DFT results

the reaction CHCC(O)CHCHCC* → CHCCCHCHCC* + O* on Rh(100) by harmonic transition-state theory on optB88-vdW//rev-vdW-DF2 (remark: the same calculation in rev-vdW-DF2 missed its lab check on barriers) -> base-10 logarithm of the forward reaction rate constant in s⁻¹ at 200 °C 1.0, base-10 logarithm of the forward reaction rate constant in s⁻¹ at 300 °C 3.1, base-10 logarithm of the forward reaction rate constant in s⁻¹ at 400 °C 4.6, log₁₀(k_−1/s⁻¹), reverse step, per site with θ = 1 for each reacting adsorbate, T = 300 °C 1.3
HfZrO4 (P-1), Li on Hf's site, an ordered alloy by HSE06 -> minimum Li–O interatomic distance in charge state -3 1.94 Å, distance of the Li atom from the lattice site, charge -3 0.23 Å
vacuum-separated Hf0.5Zr0.5O2 (010) slab containing 6 cation planes and constructed from the non-centrosymmetric orthorhombic structure (space group Pca2_1), polar axis c, Hf and Zr in alternate planes, 2×1 cell, bare, doped with 2 Gd for Hf and 1 O vacancy per 53 Å² cell, dopants in the outermost cation layer by r2SCAN on r2SCAN+rVV10 geometries (remark: the same calculation in r2SCAN+rVV10 missed its lab check; the doped film is only metastable with the dopants in the middle; includes a rearrangement of a face with the dopants in the middle) -> dopant segregation energy ΔE_seg from the slab centre (negative when favoured) 0.066 eV per Gd
SiO2, recoil event initiated on the silicon sublattice, low-quartz structure, struck atom bound to 4 O, 0 K box of 180 atoms, launched with 46.9 eV of kinetic energy ca. 3° off the [0001] direction and 42° off a direct hit on a bonded atom, O lying 4.3 Å ahead at a lateral offset of 0.9 Å, one simulation by PBEsol on r2SCAN geometries (remark: not checked against measurements) -> stored energy of the relaxed damage 16.51 eV
glassy In2O3, O atom (bonded to 4 In; 3.80 Å from the defect) at interstitial H (charge -1; as H on metal; nearest metals In at 1.9 Å, In at 2.1 Å, In at 2.9 Å, In at 3.3 Å and In at 3.4 Å) by r2SCAN (remark: not checked against measurements; a learned potential made the glass; usually not the lowest form at this charge; without the cell's charged background, about 0.2 eV higher per unit of positive charge; with the core hole its sign may differ) -> initial-state O 1s core-level binding energy shift relative to the O average in the defect-free film -0.18 eV, defect-induced initial-state shift in the O 1s binding energy of the same atom -0.12 eV
Mo3Al (Pm-3n), vacancy-mediated platinum diffusion, on the Mo sublattice, in a pair with one Mo vacancy by r2SCAN (remark: not checked against measurements; an upper bound; activation energies built on it missed their lab check) -> activation energy for migration in the [010] direction 3.47 eV, upper-bound activation energy for migration in three dimensions 3.79 eV, energy of the highest solute–vacancy exchange transition state above the lowest-energy solute–vacancy pair 2.74 eV
alpha-Al2O3 (R-3c), iridium atom occupying an aluminum lattice site, charge +1, spin 1/2, about C3 symmetry, nucleus: Ir with 6 O at 1.97 to 1.99 Å, part of the defect and with the most spin by PBEsol on HSE06 geometries -> integrated spin magnetization in the atom's Voronoi volume 0.616 electrons
TiSi2 (Cmcm), bound Br–vacancy pair, with the vacancy on the Si site,, most stable of the nonequivalent Si vacancy sites by r2SCAN (remark: not checked against measurements; the lowest interstitial has a host atom off its site, which may take a high barrier to reach; includes the vacancy's move to another kind of site) -> log10 of the vacancy-to-host-atom ratio at which half of the bromine is trapped at 100 °C -67.1, log10 of the vacancy-to-host-atom ratio at which half of the bromine is trapped at 400 °C -37.2, log10 of the vacancy-to-host-atom ratio at which half of the bromine is trapped at 800 °C -23.4
In-Ga-Zn oxide (amorphous, 1:3:6 metal atomic ratio), O atom (bonded to 2 Ga and 1 Zn; 2.93 Å from the defect) at interstitial H (charge -1; as H on metal; nearest metals Zn at 1.6 Å, Zn at 1.8 Å, Ga at 2.5 Å, Zn at 3.1 Å and Zn at 3.3 Å) by r2SCAN (remark: such values missed their lab check; a learned potential made the glass; usually not the lowest form at this charge) -> ¹⁷O quadrupolar coupling constant C_Q 4.69 MHz, electric-field-gradient (EFG) asymmetry η 0.25
one Au adatom at the A step of Pd(111), the step with a square microfacet by transition-state theory on PBEsol (remark: the same calculation in r2SCAN+rVV10 missed its lab check on barriers; only a scale, as the barrier is under 3 kT) -> intralayer hop rate per path on the terrace, 250 °C 7.6e+10 s⁻¹, intralayer hop rate per path on the terrace, 400 °C 1.4e+11 s⁻¹
diamond (C), interstitial carbon, total magnetic moment 1 μB for q = -1 and 0 μB for q = -2, metastable configuration at q = -1 by HSE06 + one-dimensional multiphonon theory (remark: other routes probably dominate; such values missed their lab check badly, and real capture can be far faster) -> electron-capture cross section of the -1 charge state at 300 K, direct multiphonon process 1.4e-20 cm², electron-capture cross section of the -1 charge state at 150 K, direct multiphonon process 1.5e-21 cm², electron-capture cross section of the -1 charge state at 450 K, direct multiphonon process 4.7e-20 cm², electron capture coefficient Cn at 300 K by direct multiphonon capture, initial charge state -1 2.4e-13 cm³/s, activation energy of the electron capture cross-section near 300 K, charge state -1 0.08 eV
HI on Si-terminated NbSi2(10-12) with 5.2 I atoms per nm² preadsorbed, simulation cell of 1.53 nm² in the surface plane by rev-vdW-DF2 (remark: this method missed its lab check on clean surfaces) -> chemisorption or physisorption energy (negative if bound) -0.55 eV, E_ads − E_ads(clean surface), positive if weaker -0.17 eV